Simulation summary

We ran r2SCAN+U on Mo5O12 (space group Ia-3d) and found that its bulk modulus B<sub>0</sub> is 46 GPa.